| crystal | symmetry | theory | result |
|---|---|---|---|
| CaLaPd2Pt6B2 | P6/mmm | r2SCAN | small-sphere absorption in water over the 400–700 nm range 16 μm²/μm³; small-sphere absorption in water over the 700–1350 nm range 5.1 μm²/μm³ |
| La2Ni3Zn5 | P-4m2 | r2SCAN | optical reflectivity R at 450 nm 57 %; optical reflectivity R at 550 nm 63 %; optical reflectivity R at 633 nm 65 %; optical reflectivity R at 650 nm 66 % |
| BaHoFe2O5 | Pmma | r2SCAN+U | nearest-neighbour Fe–O distance 1.89 Å; nearest-neighbour Ho–O distance 2.38 Å; nearest-neighbour Ba–O distance 2.78 Å |
| MgPd7Pt4 | P-1 | r2SCAN | Pd 4d orbital occupancy per atom 9.3; occupied Pd 4d band centre relative to E_F -2.69 eV; Pt 5d orbital occupancy per atom 9.0; occupied Pt 5d band centre relative to E_F -3.10 eV |